DFT results

Compound; Case; Method; Remark; Result
defect complex of Ge_Ga and H near the interface of amorphous Al2O3 on amorphous InGa3Zn2O8; 2.1 Å from interface 1 on the amorphous InGa3Zn2O8 side; HISS; "one site in one model; the glass itself may hold the carrier; includes a wider rearrangement of the stack; the same calculation in HSE06 missed its lab check"; (+2/0) charge transition level above the a-InGa3Zn2O8 VBM 3.59 eV
interstitial F near the a-HfO2/a-InGa3Zn2O8 interface; amorphous HfO2 side of interface 1, depth 0.1 Å, bound to 1 Hf and 1 Zn in the +1 charge state, 2 Hf and 1 Zn in the -1 state; HSE06; "one site in one model; this method missed its lab check"; "(+1/0) charge transition level above the a-InGa3Zn2O8 VBM 1.25 eV; (+1/0) charge transition level below the CBM of amorphous InGa3Zn2O8 1.61 eV; (+1/0) charge transition level above the a-HfO2 VBM 0.69 eV; (+1/0) charge transition level below the CBM of amorphous HfO2 4.87 eV; (0/-1) charge transition level above the a-InGa3Zn2O8 VBM 1.27 eV; (0/-1) charge transition level below the CBM of amorphous InGa3Zn2O8 1.59 eV"